{"formula": "triclinic C2H7N3O2", "sg": "No. 2", "case": "+2.4% biaxial strain in the (010) plane, other dimensions held", "xc": "B3LYP", "theoretical band gap [eV]": 5.57}
{"formula": "MoReS4", "case": "sheet", "xc": "optB88-vdW", "theoretical band gap [eV]": 0.00}
{"formula": "cinnabar (HgS)", "sg": "P3221", "case": "at 0.5 GPa", "xc": "TPSS", "theoretical band gap [eV]": 1.63, "lab value": "HgS (red HgS, P3121) at ambient pressure: band gap = 2.1 eV"}
{"formula": "C22H15I2O6P", "sg": "P1", "xc": "DD-RSH-CAM", "theoretical band gap [eV]": 5.19}
{"formula": "hexagonal barium iridate (BaIrO3)", "sg": "No. 194", "xc": "OFR2", "theoretical band gap [eV]": 0.00, "lab value": "BaIrO3 (9R, C2/m): optical gap = 0.15 eV (single crystal, approximate, gap opening below the 180 K magnetic transition)"}
{"formula": "D022 Mn3Ga", "sg": "No. 139", "xc": "TASK", "remark": "not the ground state", "theoretical band gap [eV]": 0.00, "lab value": "band gap = 0 eV (tetragonal DO22, a metal, no gap)"}
{"formula": "rhombohedral C3H12AlN", "sg": "No. 160", "case": "+3.6% biaxial strain in the (11-20) plane, other dimensions held", "xc": "v2-sregTM", "theoretical band gap [eV]": 5.40}
{"formula": "tetragonal Ti4PdCu", "sg": "No. 97", "xc": "optB88-vdW", "theoretical band gap [eV]": 0.00}
{"formula": "monoclinic Ag2B2S3Se", "sg": "No. 5", "case": "C2 order with 46% unlike pairs", "xc": "LMBJ", "remark": "doubtful: a label or description may not fit the structure that was computed", "theoretical band gap [eV]": 2.66}
{"formula": "orthorhombic Sc3BiO7", "sg": "No. 63", "xc": "HSE06", "theoretical band gap [eV]": 3.01}
{"formula": "tetragonal Pb3ZrTi2O9", "sg": "No. 123", "case": "at 1.5 GPa", "xc": "LDA", "theoretical band gap [eV]": 1.58}
{"formula": "monoclinic PbCd2SnSe4", "sg": "No. 5", "xc": "r2SCAN", "remark": "doubtful: the gap is so narrow that the bands may be crossed or inverted", "theoretical band gap [eV]": 0.12}
{"formula": "orthorhombic GaAlBP3", "sg": "No. 44", "case": "on the lattice of InAlBP3", "xc": "r2SCAN", "theoretical band gap [eV]": 1.32}
{"formula": "Cs6H4ClF", "sg": "C2/m", "xc": "evGW0@r²SCAN", "theoretical band gap [eV]": 5.49}
{"formula": "rhombohedral Bi8Te3", "sg": "No. 166", "case": "at 8 GPa", "xc": "HSE06", "theoretical band gap [eV]": 0.00}
{"formula": "monoclinic indium niobate (InNbO4)", "sg": "No. 15", "case": "on the lattice of BiNbO4", "xc": "HSE06", "theoretical band gap [eV]": 3.76}
{"formula": "monoclinic Ti2HgBr4", "sg": "No. 12", "xc": "r²SCAN+rVV10", "theoretical band gap [eV]": 0.26}
{"formula": "Sn2H2Cl4", "sg": "P21/c", "case": "at 2 GPa", "xc": "r²SCAN+rVV10", "theoretical band gap [eV]": 3.52}
{"formula": "Mg4ZnCdO6", "sg": "C2", "case": "-1% uniaxial strain along [010]", "xc": "HSE12", "theoretical band gap [eV]": 4.15}
{"formula": "MnFe3Al2", "sg": "Cmmm", "case": "at 8 GPa", "xc": "r2SCAN", "theoretical band gap [eV]": 0.00}
{"formula": "C26H12Cl4GaSe14", "sg": "P21/m", "case": "on the lattice of C26H12Cl4GaS14", "xc": "HSE06+D3(BJ)", "theoretical band gap [eV]": 0.00}
{"formula": "tetragonal Zn3Se2Te", "sg": "No. 119", "case": "+3% uniaxial strain along [100]", "xc": "HSE06", "theoretical band gap [eV]": 1.92}
{"formula": "rhombohedral AlSCl", "sg": "No. 160", "case": "+1.6% uniaxial strain along [11-20]", "xc": "HLE17", "theoretical band gap [eV]": 4.59}
{"formula": "monoclinic BaZrS4", "sg": "No. 15", "case": "on the lattice of BaTiS4", "xc": "HSE06", "theoretical band gap [eV]": 2.67}